{"formula": "4H-SiC", "sg": "P63mc", "case": "interstitial O, 4H polytype, charge -1, spin 1/2, about Cs symmetry, nucleus: C with 4 Si at 1.88 to 1.90 Å, 3.6 Å from the atom with the most spin", "xc": "r2SCAN on HSE06 geometries", "remark": "this charge is never the stable one; probably depends on the cell's size; in a test radical the isotropic part was over 25% off the all-electron value", "isotropic ¹³C hyperfine coupling constant [MHz]": 30.7, "b(¹³C) (where A∥ = a + 2b) [MHz]": 0.31}